First-principles data

Q: What does DFT (r2SCAN) give for the (11-20) surface of MgSc2Se (space group R-3m) (5.4 Å film)?
A: The average DOS within approximately ±0.2 eV of the Fermi level is 1.046 states/eV per atom.

Task: estimate the HLE16 result for Cd3ZnS3Se (space group Cm).
Answer: calculated E_gap 2.3 eV